When IrSi thermal ALD (Ir(acac)3 → SiH2Cl2) on IrSi(011) (Si-terminated, b < a < c) (doses: 10 Pa for 2 s then 100 Pa for 10 s, with 5 s purges, acac: acetylacetonate) is calculated with a mean-field microkinetic model on RPBE//rev-vdW-DF2 (worse than guessing on published processes) (remark: this model missed its lab check; growth from the precursor alone may be false; the model has no sink for the precursor's carbon, so any that stays limits growth; some by-products' volatility is assumed; no growth of IrSi; that may be false, as this functional puts deposition too far uphill; not yet steady), the net growth per cycle of iridium at a deposition temperature of 300 °C is 0.00 atoms/nm², the net growth per cycle of silicon at a deposition temperature of 300 °C is 0.00 atoms/nm², the net growth per cycle of iridium at a deposition temperature of 400 °C is 0.00 atoms/nm² and the net growth per cycle of silicon at a deposition temperature of 400 °C is 0.0052 atoms/nm².